* Ru(0001), with a quarter layer of O in hcp hollows (2×2), surface Ru atom (bonded to 9 Ru, and to Mo of the adsorbate; 1.2 Å below the adsorbate-free surface's top heavy atom) beside reacted Mo(C6H6)2 (split into C6H6Mo (on O and Ru) and C6H6 (with no bond to the surface)), coverage 0.99 per nm²: RPBE ΔSCF on r2SCAN+rVV10 geometries (remark: its lab check passed, but had no case like this; other products may be lower) Ru 3d5/2 XPS peak position on a Fermi-referenced binding-energy scale calibrated with one measured line 279.67 eV, XPS chemical shift of Ru 3d5/2 from the substrate component -0.33 eV